Calculations on orthorhombic Y3NiSn3 in #44 (element: Sn) with r2SCAN+rVV10, harmonic yield a lowest optical phonon at Γ (negative if imaginary) by r2SCAN of 41 cm⁻¹, a highest phonon at Γ without the LO shift by r2SCAN of 263 cm⁻¹, a lowest phonon among the waves that double the cell (negative if imaginary) by r2SCAN of 23 cm⁻¹, a most imaginary phonon (negative, or 0 if there is none) by r2SCAN of 0 cm⁻¹, a top of the phonon spectrum by r2SCAN of 266 cm⁻¹ and a mean phonon frequency by r2SCAN of 124 cm⁻¹.
With Boltzmann equation in r2SCAN, with Te's mass set to 74.9, we obtain for ZnInAsTe in R3m (temperature: 300, mass of: Te, mass: 74.9) a share of the lattice thermal conductivity that is tunnelling between modes at 300 K by the Boltzmann equation in r2SCAN, with one element's mass changed of 0.54 %, a share of the heat-carrying phonons' scattering that is by four-phonon collisions at 300 K by the Boltzmann equation in r2SCAN, with one element's mass changed of 13.5 %, a free path beyond which half of the heat is carried at 300 K by the Boltzmann equation in r2SCAN, with one element's mass changed of 180.6 nm, a lattice thermal conductivity along a at 300 K by the Boltzmann equation in r2SCAN, with one element's mass changed of 13.58 W/(m K), a lattice thermal conductivity along b at 300 K by the Boltzmann equation in r2SCAN, with one element's mass changed of 13.58 W/(m K) and a lattice thermal conductivity along c at 300 K by the Boltzmann equation in r2SCAN, with one element's mass changed of 10.82 W/(m K).
Calculations on the monoclinic Na2Bi4O7(110) surface in #15 with r2SCAN meta-GGA yield an ionization energy of 5.26 eV.
Calculations on orthorhombic HfAs2 in #62 with r2SCAN+rVV10 yield a highest plasma frequency of any direction of 1.88 eV.
Calculations on rhombohedral ScNbNi2Sn2 in #160 with r2SCAN meta-GGA yield a volume of 18.2 Å³/atom.
Calculations on zinc-blende MgTe with strained cells' levels (r2SCAN, without spin-orbit coupling) yield a holes' deformation potential of 1.4 eV.
With HSE06 hybrid DFT, we obtain for β-Ca2SiO4 in #14 a calculated band gap of 6.64 eV.
Calculations on orthorhombic ErNiRu in #74 with r2SCAN meta-GGA yield a volume of 16.0 Å³/atom.
Calculations on rhombohedral MgGa2N2 in #166 with r2SCAN meta-GGA yield a net moment of 0.00 μB/atom.
Calculations on the triclinic Ag5Au4Zn2(10-3) surface in #2 with r2SCAN meta-GGA yield a work function of 4.69 eV.
Calculations on monoclinic MgP4 in #14 with a thermal average over PBEsol's bands (fitted to HSE06's) yield an electrons' conductivity mass on HSE06's bands of 0.485 mₑ and a holes' conductivity mass on HSE06's bands of 0.488 mₑ.
Calculations on C15b YMgNi4 with r2SCAN meta-GGA (remark: the magnetic order is undecided) yield a largest atomic moment of 0.16 μB, a magnetisation of 0.07 T, a size of the spin polarisation at Fermi level of 26 % and a lead of parallel spins over the best other order of 1 meV per magnetic atom.